{"formula": "Na2BaGeSSe3", "sg": "Cm, no. 8", "case": "(001)-plane biaxial strain: +2%", "xc": "r²SCAN", "electron band mass [m0]": 0.51}
{"formula": "Cu3LiNa2C6", "sg": "R32, no. 155", "case": "in the Na2LiAu3C6 lattice", "xc": "DSH", "calculated VBM–CBM gap [eV]": 4.65}
{"formula": "B2 TiCo", "sg": "Pm-3m", "experiment": "a = 2.994 Å (bcc, 298 K)", "xc": "r²SCAN", "length of lattice vector a [angstrom]": 2.988, "volumetric mass density [g/cc]": 6.646, "mean nearest-neighbour distance [angstrom]": 2.588}
{"formula": "CuCoLa2O6", "sg": "R-3, no. 148", "xc": "r²SCAN", "largest atomic spin magnetic moment [μB]": 1.451}